DFT results

RPBE//rev-vdW-DF2 predicts that the reaction Co(tmeda)Cl2(g) + 4/21 O3(g) → Co(s) + 6/7 tmeda(g) + 2/7 HCN(g) + 4/7 CO(g) + 2 HCl(g) (tmeda: tetramethylethylenediamine) (remark: this method missed its lab check, putting depositions too far uphill) has a ΔE_rxn (electronic) of 0.31 eV, a Gibbs reaction energy at 200 °C, all gases at 1 bar each of -1.76 eV, a Gibbs reaction energy at 300 °C, all gases at 1 bar each of -2.12 eV and a Gibbs reaction energy at 400 °C, all gases at 1 bar each of -2.48 eV.
RPBE//rev-vdW-DF2 gives the reaction Zr(CH3)2Cp2(g) + 4 SiH3Cl(g) → ZrSi2(s) + CpH(g) + 2 SiCl2(g) + 7/2 C2H4(g) + 4 H2(g) (remark: this method missed its lab check, putting depositions too far uphill) a ΔE_rxn (electronic) of 3.06 eV, a Gibbs reaction energy at 200 °C, all gases at 1 bar each of -0.57 eV, a Gibbs reaction energy at 300 °C, all gases at 1 bar each of -1.31 eV and a Gibbs reaction energy at 400 °C, all gases at 1 bar each of -2.04 eV.
optB88-vdW//rev-vdW-DF2 gives the reaction RhH(PF3)4(g) + Al(N(CH3)2)3(g) → RhAl(s) + HN(CH3)2(g) + 4 PF3(g) + 2 CH3NCH2(g) + H2(g) (remark: this method missed its lab check, putting depositions too far uphill) a ΔE_rxn (electronic) of 3.04 eV, a Gibbs reaction energy at 200 °C, all gases at 1 bar each of -1.90 eV, a Gibbs reaction energy at 300 °C, all gases at 1 bar each of -2.81 eV and a Gibbs reaction energy at 400 °C, all gases at 1 bar each of -3.72 eV.
rev-vdW-DF2 gives the reaction Ni(iPr-dad)2(g) + 2 H2(g) → Ni(s) + 4 C2H4(g) + 4 HCN(g) + 4 CH4(g) (iPr-dad: 1,4-diisopropyl-1,4-diazabutadiene) (remark: this method missed its lab check, putting depositions too far uphill) a ΔE_rxn (electronic) of 6.51 eV, a Gibbs reaction energy at 200 °C, all gases at 1 bar each of -1.33 eV, a Gibbs reaction energy at 300 °C, all gases at 1 bar each of -2.84 eV and a Gibbs reaction energy at 400 °C, all gases at 1 bar each of -4.32 eV.
optB88-vdW//rev-vdW-DF2 gives the reaction MoF6(g) + 2 SiCl4(g) + 7 H2(g) → MoSi2(s) + 8 HCl(g) + 6 HF(g) (remark: this method missed its lab check, putting depositions too far uphill) a ΔE_rxn (electronic) of 7.02 eV, a Gibbs reaction energy at 200 °C, all gases at 1 bar each of 4.27 eV, a Gibbs reaction energy at 300 °C, all gases at 1 bar each of 3.63 eV and a Gibbs reaction energy at 400 °C, all gases at 1 bar each of 2.98 eV.
optB88-vdW//rev-vdW-DF2 gives the reaction TiI4(g) + N2H4(g) → TiN(s) + 1/2 N2(g) + 4 HI(g) (remark: this method missed its lab check, putting depositions too far uphill) a ΔE_rxn (electronic) of 0.54 eV, a Gibbs reaction energy at 200 °C, all gases at 1 bar each of -1.51 eV, a Gibbs reaction energy at 300 °C, all gases at 1 bar each of -1.81 eV and a Gibbs reaction energy at 400 °C, all gases at 1 bar each of -2.12 eV.
rev-vdW-DF2 gives the reaction Ti(CH3)2Cp2(g) + SiH3N(CH3)2(g) → TiSi(s) + 16/7 CpH(g) + HN(CH3)2(g) + H2(g) + 4/7 CH4(g) (remark: this method missed its lab check, putting depositions too far uphill) a ΔE_rxn (electronic) of 0.77 eV, a Gibbs reaction energy at 200 °C, all gases at 1 bar each of -1.11 eV, a Gibbs reaction energy at 300 °C, all gases at 1 bar each of -1.49 eV and a Gibbs reaction energy at 400 °C, all gases at 1 bar each of -1.86 eV.
optB88-vdW//rev-vdW-DF2 predicts that the reaction Cu(acac)2(g) + 2/3 CH3CH(CH3)OH(g) → Cu(s) + 2 CH3C(CH3)O(g) + 2 CH2CO(g) + C2H2(g) + 2/3 H2O(g) (acac: acetylacetonate) (remark: this method missed its lab check, putting depositions too far uphill) has a ΔE_rxn (electronic) of 4.68 eV, a Gibbs reaction energy at 200 °C, all gases at 1 bar each of 0.94 eV, a Gibbs reaction energy at 300 °C, all gases at 1 bar each of 0.26 eV and a Gibbs reaction energy at 400 °C, all gases at 1 bar each of -0.43 eV.
RPBE//rev-vdW-DF2 gives the reaction Ti(CH3)2Cp2(g) + 6 SiH2I2(g) → TiSi2(s) + 6 C2H4(g) + 4 SiI2(g) + 4 HI(g) (remark: this method missed its lab check, putting depositions too far uphill) a ΔE_rxn (electronic) of 6.90 eV, a Gibbs reaction energy at 200 °C, all gases at 1 bar each of 1.78 eV, a Gibbs reaction energy at 300 °C, all gases at 1 bar each of 0.72 eV and a Gibbs reaction energy at 400 °C, all gases at 1 bar each of -0.34 eV.
RPBE//rev-vdW-DF2 predicts that the reaction Ni(acac)2(g) + 3 SiH2I2(g) → NiSi(s) + 2 SiI3OC(CH3)(CHC(CH3)(O))(g) + 3 H2(g) (acac: acetylacetonate) (remark: this method missed its lab check, putting depositions too far uphill) has a ΔE_rxn (electronic) of -1.25 eV, a Gibbs reaction energy at 200 °C, all gases at 1 bar each of -1.44 eV, a Gibbs reaction energy at 300 °C, all gases at 1 bar each of -1.46 eV and a Gibbs reaction energy at 400 °C, all gases at 1 bar each of -1.50 eV.
optB88-vdW//rev-vdW-DF2 predicts that the reaction Ni(iPr-amd)2(g) + 2 SiH2I2(g) → NiSi2(s) + 2 CH3CH(CH3)NCHCH3(g) + 2 C2H2(g) + 2 HCN(g) + 3 H2(g) + 4 HI(g) (iPr-amd: N,N'-diisopropylacetamidinate) (remark: this method missed its lab check, putting depositions too far uphill) has a ΔE_rxn (electronic) of 10.94 eV, a Gibbs reaction energy at 200 °C, all gases at 1 bar each of 2.59 eV, a Gibbs reaction energy at 300 °C, all gases at 1 bar each of 1.13 eV and a Gibbs reaction energy at 400 °C, all gases at 1 bar each of -0.33 eV.
rev-vdW-DF2 predicts that the formation of Ti5Si3(s) + 13 CH3NCH2(g) + 10 SiF2(g) + 26 H2(g) from 5 TiF4(g) + 13 SiH3N(CH3)2(g) (remark: this method missed its lab check, putting depositions too far uphill) has a ΔE_rxn (electronic) of 30.05 eV, a Gibbs reaction energy at 200 °C, all gases at 1 bar each of 7.39 eV, a Gibbs reaction energy at 300 °C, all gases at 1 bar each of 3.39 eV and a Gibbs reaction energy at 400 °C, all gases at 1 bar each of -0.65 eV.
optB88-vdW//rev-vdW-DF2 gives the reaction 2 Co(iPr-amd)2(g) + SiCl4(g) → Co2Si(s) + 4 CH3CH(CH3)NC(CH3)NC(CH3)CH3(g) + 4 HCl(g) (iPr-amd: N,N'-diisopropylacetamidinate) (remark: this method missed its lab check, putting depositions too far uphill) a ΔE_rxn (electronic) of 3.29 eV, a Gibbs reaction energy at 200 °C, all gases at 1 bar each of -1.47 eV, a Gibbs reaction energy at 300 °C, all gases at 1 bar each of -2.33 eV and a Gibbs reaction energy at 400 °C, all gases at 1 bar each of -3.19 eV.
r2SCAN+rVV10//rev-vdW-DF2 predicts that the reaction Ru(hfac)2(CO)2(g) + 2 AlH3(N(CH3)3)(g) → Ru(s) + 2 AlH2(hfac)(g) + 2 N(CH3)3(g) + 2 CO(g) + H2(g) (hfac: hexafluoroacetylacetonate) (remark: this method missed its lab check, putting depositions too far uphill) has a ΔE_rxn (electronic) of 0.35 eV, a Gibbs reaction energy at 200 °C, all gases at 1 bar each of -2.89 eV, a Gibbs reaction energy at 300 °C, all gases at 1 bar each of -3.50 eV and a Gibbs reaction energy at 400 °C, all gases at 1 bar each of -4.11 eV.
optB88-vdW//rev-vdW-DF2 predicts that the reaction Rh(Me-amd)(CO)2(g) + 2 H2O(g) → Rh(s) + CH3NC(CH3)NCH2(g) + 2 CO2(g) + 5/2 H2(g) (Me-amd: N,N'-dimethylacetamidinate) (remark: this method missed its lab check, putting depositions too far uphill) has a ΔE_rxn (electronic) of 0.92 eV, a Gibbs reaction energy at 200 °C, all gases at 1 bar each of -0.85 eV, a Gibbs reaction energy at 300 °C, all gases at 1 bar each of -1.11 eV and a Gibbs reaction energy at 400 °C, all gases at 1 bar each of -1.38 eV.
optB88-vdW//rev-vdW-DF2 predicts that deposition of solid W from gaseous W(CO)6 and N2O by W(CO)6 + 6 N2O → W + 6 CO2 + 6 N2, with all other species gaseous (remark: this method missed its lab check, putting depositions too far uphill) has a ΔE_rxn (electronic) of -16.08 eV, a Gibbs reaction energy at 200 °C, all gases at 1 bar each of -19.34 eV, a Gibbs reaction energy at 300 °C, all gases at 1 bar each of -19.97 eV and a Gibbs reaction energy at 400 °C, all gases at 1 bar each of -20.61 eV.
RPBE//rev-vdW-DF2 predicts that the reaction Co(iPr-amd)2(g) + 2 SiH4(g) → CoSi2(s) + 2 HiPr-amd(g) + 3 H2(g) (HiPr-amd: N,N'-diisopropylacetamidine, iPr-amd: N,N'-diisopropylacetamidinate) (remark: this method missed its lab check, putting depositions too far uphill) has a ΔE_rxn (electronic) of -3.19 eV, a Gibbs reaction energy at 200 °C, all gases at 1 bar each of -4.35 eV, a Gibbs reaction energy at 300 °C, all gases at 1 bar each of -4.60 eV and a Gibbs reaction energy at 400 °C, all gases at 1 bar each of -4.86 eV.
RPBE//rev-vdW-DF2 predicts that the reaction Zr(N(CH3)2)3Cp(g) + 5/2 [AlCl3]2(g) + 15/2 H2(g) → ZrAl3(s) + 2 AlHCl2(g) + 3 CH3NCH2(g) + 5/2 C2H4(g) + 11 HCl(g) (remark: this method missed its lab check, putting depositions too far uphill) has a ΔE_rxn (electronic) of 16.18 eV, a Gibbs reaction energy at 200 °C, all gases at 1 bar each of 9.94 eV, a Gibbs reaction energy at 300 °C, all gases at 1 bar each of 8.71 eV and a Gibbs reaction energy at 400 °C, all gases at 1 bar each of 7.49 eV.
r2SCAN+rVV10//rev-vdW-DF2 predicts that the reaction Pt(CH3)2(CO)2(g) + chd(g) → Pt(s) + C6H6(g) + 2 CO(g) + 2 CH4(g) (chd: 1,3-cyclohexadiene) (remark: this method missed its lab check, putting depositions too far uphill) has a ΔE_rxn (electronic) of -0.99 eV, a Gibbs reaction energy at 200 °C, all gases at 1 bar each of -2.87 eV, a Gibbs reaction energy at 300 °C, all gases at 1 bar each of -3.23 eV and a Gibbs reaction energy at 400 °C, all gases at 1 bar each of -3.58 eV.
rev-vdW-DF2 predicts that the reaction HfCp2Cl2(g) + 0.541 Si3H8(g) → HfSi(s) + 1.607 CpH(g) + 0.623 SiCl2(g) + 0.9836 C2H4(g) + 0.7541 HCl(g) (remark: this method missed its lab check, putting depositions too far uphill) has a ΔE_rxn (electronic) of 3.19 eV, a Gibbs reaction energy at 200 °C, all gases at 1 bar each of 1.54 eV, a Gibbs reaction energy at 300 °C, all gases at 1 bar each of 1.18 eV and a Gibbs reaction energy at 400 °C, all gases at 1 bar each of 0.84 eV.
r2SCAN+rVV10//rev-vdW-DF2 gives the reaction Cu(hfac)(cod)(g) + 2 Al(CH3)3(g) → CuAl2(s) + cod(g) + CHCCHCCF2(g) + 2 HCHO(g) + 4 CH3F(g) + 1/2 H2(g) (cod: 1,5-cyclooctadiene, hfac: hexafluoroacetylacetonate) (remark: this method missed its lab check, putting depositions too far uphill) a ΔE_rxn (electronic) of 6.97 eV, a Gibbs reaction energy at 200 °C, all gases at 1 bar each of 2.96 eV, a Gibbs reaction energy at 300 °C, all gases at 1 bar each of 2.17 eV and a Gibbs reaction energy at 400 °C, all gases at 1 bar each of 1.41 eV.
optB88-vdW//rev-vdW-DF2 gives the reaction MoCp(CO)2(NO)(g) + 8/3 O3(g) → Mo(s) + 4 CO2(g) + 3 CO(g) + 5/2 H2(g) + 1/2 N2(g) (remark: this method missed its lab check, putting depositions too far uphill) a ΔE_rxn (electronic) of -17.98 eV, a Gibbs reaction energy at 200 °C, all gases at 1 bar each of -22.55 eV, a Gibbs reaction energy at 300 °C, all gases at 1 bar each of -23.40 eV and a Gibbs reaction energy at 400 °C, all gases at 1 bar each of -24.24 eV.
rev-vdW-DF2 gives the formation of Mo5Si3(s) + 30 CO(g) + 3 H2(g) + 3 CH4(g) from 5 Mo(CO)6(g) + 3 SiH3CH3(g) (remark: this method missed its lab check, putting depositions too far uphill) a ΔE_rxn (electronic) of 21.00 eV, a Gibbs reaction energy at 200 °C, all gases at 1 bar each of 0.97 eV, a Gibbs reaction energy at 300 °C, all gases at 1 bar each of -2.87 eV and a Gibbs reaction energy at 400 °C, all gases at 1 bar each of -6.66 eV.
optB88-vdW//rev-vdW-DF2 predicts that the reaction Ir(hfac)(CO)2(g) + 1/4 CH3OH(g) → Ir(s) + Hhfac(g) + 9/4 CO(g) (Hhfac: hexafluoroacetylacetone (enol), hfac: hexafluoroacetylacetonate) (remark: this method missed its lab check, putting depositions too far uphill) has a ΔE_rxn (electronic) of 1.57 eV, a Gibbs reaction energy at 200 °C, all gases at 1 bar each of -0.05 eV, a Gibbs reaction energy at 300 °C, all gases at 1 bar each of -0.35 eV and a Gibbs reaction energy at 400 °C, all gases at 1 bar each of -0.65 eV.
RPBE//rev-vdW-DF2 gives TaBr5(g) + 5/3 NH3(g) → TaN(s) + 1/3 N2(g) + 5 HBr(g) (remark: this method missed its lab check, putting depositions too far uphill) a ΔE_rxn (electronic) of 3.09 eV, a Gibbs reaction energy at 200 °C, all gases at 1 bar each of 0.97 eV, a Gibbs reaction energy at 300 °C, all gases at 1 bar each of 0.64 eV and a Gibbs reaction energy at 400 °C, all gases at 1 bar each of 0.32 eV.